At the DFT-LDA level, Mn at the Σ19 (331)[1-10] symmetric tilt CSL boundary in fcc Cu (substituting for Cu, 0.9 solute atoms per nm²) shows a local magnetic moment on the Mn solute of 3.52 Bohr magnetons. At the DFT-LDA level, Mn substituting for Ru at the Σ9 (221)[1-10] symmetric tilt grain boundary in CsCl-type RuAl (1.25 solute atoms per nm²) shows a local magnetic moment on the Mn solute of 2.95 Bohr magnetons.